First-principles data

Mn4SnBi3 (P63/mmc) by r²SCAN+rVV10 -> magnetic moment per atom 1.9 μ_B/atom
BaIn4O7 (Cmcm), (111) face by r²SCAN -> specific surface energy 0.9 J/m2
Ca3Ga2As2Te2 (R-3m) by r²SCAN+rVV10 -> average volume per atom 26 Å3/atom
LiMg7B16 (P6/mmm) by r²SCAN -> incompressibility 148 GPa
LuScCl6 (R-3) by r²SCAN -> E_form -2.5 eV per atom
In4Sb3As (P-43m) by r²SCAN+rVV10 -> mass density 5.66 g/cm^3, energy relative to competing phases 15 meV per atom, cohesive energy per atom 2.98 eV per atom
Pr2TiN3 (C2/c) by r²SCAN -> E_form -1.6 eV per atom
SrCaCo(PO4)2 (P-1), neutral Vac_{O} by r²SCAN+U -> M_tot(with vacancy) − M_tot(pristine) 0.00 Bohr magnetons
SnGe3Te4 (R-3m) by r²SCAN+rVV10 -> E_form -0.1 eV per atom
neodymium orthotantalate (P2_1/c) by r²SCAN -> average surface energy of the equilibrium crystal shape 0.90 J/m2, Wulff area fraction of the main facet family 39 %, flatness of the equilibrium crystal habit 1.09, degree of elongation of the equilibrium particle shape 1.02, sphericity of the Wulff shape 0.89, energy of formation of a 5 nm nanocrystal -3.372 eV per atom
NdYGaAlO6 (P-1), F on O's site by the study of a defect in HSE06 (on r²SCAN's structures) (remark: 4f levels left out) -> EC − ED of the dopant (HSE06) 1.05 eV, defect acceptor ionization energy EA − EV calculated with HSE06 5.54 eV, HSE06 ionization energy of the deepest defect level, measured from the nearer band edge 1.05 eV
K19InSn(CN2)11 (P1) by r²SCAN+rVV10 -> G-modulus 10 GPa, elastic modulus (E) 27 GPa
iron orthovanadate-II by r²SCAN+U -> Li intercalation capacity 151 mAh/g
Sr2PdSe (R-3m) by r²SCAN -> incompressibility 41 GPa
CuAs2O4 (P42/mbc), (001) surface, on: anion by r²SCAN -> ΔE_H* (anion site) -1.33 eV
NiGaGe (Cmce) by r²SCAN -> incompressibility 132 GPa
Rb3W2O8 (C2/m) by HSE06 (remark: the magnetic order is undecided) -> maximum local magnetic moment 0.45 Bohr magnetons, saturation magnetization 0.05 T
BiIn2O2F5 (Pnma) by r²SCAN+rVV10 -> E_form -2.4 eV per atom
Sc3Ti4WN8 (R-3m), (01-12) face by r²SCAN -> DFT-r2SCAN CO adsorption energy -1.86 eV
Ga3TeS2 (Cmcm) by the study of doping limits (r²SCAN+rVV10, against HSE06's band edges) -> p-type Fermi-level pinning energy above the valence-band maximum -0.44 eV
CuIrTe2 (R-3m) by HSE06 -> calculated Eg 0.0 eV
MoNiPd (Pmmn), neutral Vac_{Ni} by r²SCAN -> M_tot(with vacancy) − M_tot(pristine) 0.00 Bohr magnetons
Ba6NiBi2 (Amm2), (031) face by r²SCAN -> specific surface energy 0.3 J/m2
boron monoselenide (R3m) by HSE06 -> calculated min. direct gap 3.96 eV